* R8 germanium, neutral vacancy (site 2 of 2), pure-element reservoirs, 32-atom supercell: DFT-LDA (remark: doubtful: it includes the strain energy of another functional's geometry) defect formation energy 1.6 eV
* LaFeSi in P4/nmm, neutral native Fe interstitial, pure-element reservoirs, 24-atom supercell: LAK (remark: doubtful: it includes the strain energy of another functional's geometry) defect formation energy 3.3 eV
* 4H-SnSe2 in P63mc, neutral H interstitial, under -3% of biaxial strain in the (0001) plane, 24-atom cell, Se-rich: PET-OMat-S+D3(BJ) (machine-learned potential) defect formation energy 0.5 eV
* Ir3Al in Pm-3m, neutral antisite Al on the Ir sublattice, in the iridium-rich limit, using a cell of 32 atoms: PET-MAD-S 1.6 (machine-learned potential) defect formation energy 0.0 eV
* RuCoAl12 in Amm2, neutral vacant Al site (next to 9 Al and 2 Ru), pure-element reservoirs, 28-atom supercell: PET-MAD-S 1.6 (machine-learned potential) defect formation energy 1.3 eV
* ordered Ge0.25Si0.75O2 in C2/m, neutral vacant Si site (site 1 of 2), pure-element reservoirs, 36-atom supercell: DFT (PBEsol) defect formation energy 14.5 eV
* TiSnS4 in I-4, neutral Ti vacancy, 30-atom cell, from the pure elements: DFT (r2SCAN) defect formation energy 5.0 eV
* BiSeBr (bismuth selenide bromide) in Pnma, neutral vacant Bi site, pure-element reservoirs, 24-atom supercell: r2SCAN+D3(BJ) (remark: doubtful: it includes the strain energy of another functional's geometry) defect formation energy 3.2 eV
* quartz (silicon(IV) oxide) in P3_221, neutral vacant Si site, in the oxygen-rich limit, using a cell of 27 atoms: DFT (PBE) defect formation energy 7.6 eV
* Cs3RbBr2I2 in R-3m, neutral Br vacancy, 32-atom cell, from the pure elements: DFT (PBE) (remark: doubtful: it includes the strain energy of another functional's geometry) defect formation energy 4.1 eV
* WNbS3Te in P3m1, neutral W vacancy, 24-atom cell, from the pure elements: PET-MAD-S 1.6 (machine-learned potential) (remark: doubtful: it includes the strain energy of another functional's geometry) defect formation energy 5.4 eV
* CdHgSSe in P3m1, neutral native Se interstitial, pure-element reservoirs, 36-atom supercell: DFT-LDA defect formation energy 1.5 eV
* ZrSi5N8 in I-4, neutral native N interstitial, pure-element reservoirs, 28-atom supercell: DFT (PBE) defect formation energy 2.7 eV
* MgInAlO4 in R3m, neutral antisite Mg on the Al sublattice, pure-element reservoirs, 28-atom supercell: MACE-MPA-0 (machine-learned potential) defect formation energy 1.5 eV
* GeSb2Te4 (GST-124) in R3m, neutral vacant Ge site, pure-element reservoirs, 28-atom supercell: PET-OMat-S (machine-learned potential) (remark: doubtful: it includes the strain energy of another functional's geometry) defect formation energy 0.7 eV
* ordered Si2.5Ge0.5N4 in Pm, neutral vacant N site (site 7 of 8), pure-element reservoirs, 42-atom supercell: DFT (PBEsol) (remark: doubtful: it includes the strain energy of another functional's geometry) defect formation energy 5.8 eV
* Hf2ZrS4Te2, neutral antisite Te on the Hf sublattice in a sheet, pure-element reservoirs, 36-atom supercell: DFT (r2SCAN) defect formation energy 5.0 eV
* ordered Ge2.5Si0.5N4 in R-3m, neutral O at an interstitial site, pure-element reservoirs, 28-atom supercell: DFT (PBE) defect formation energy 2.4 eV
* TaSiC2 in P63mc, neutral Li interstitial, 32-atom cell, from the pure elements: DFT (PBE) defect formation energy 0.5 eV
* Sr3Zn4Sb4 in C2/m, neutral vacant Sb site (6-fold site), pure-element reservoirs, 33-atom supercell: DFT (r2SCAN) defect formation energy -1.2 eV
* Ru2CoSn in Fm-3m, neutral antisite Co on the Sn sublattice, pure-element reservoirs, 32-atom supercell: DFT (PBEsol) defect formation energy 1.2 eV
* hcp metallic silver in P6_3/mmc, neutral native Ag interstitial, -0.75% biaxial (0001) strain, 36-atom supercell, elemental reference states: PET-OMat-S (machine-learned potential) defect formation energy 3.2 eV
* GaAl5N6 in Cm, neutral antisite Ga on the Al sublattice (site 1 of 5), pure-element reservoirs, 36-atom supercell: PBE+D3(BJ) (remark: doubtful: it includes the strain energy of another functional's geometry) defect formation energy 1.9 eV
* Na3OCl in Pm-3m, neutral Li at an interstitial site, pure-element reservoirs, 35-atom supercell: MACE-MPA-0+D3(BJ) (machine-learned potential) defect formation energy 1.6 eV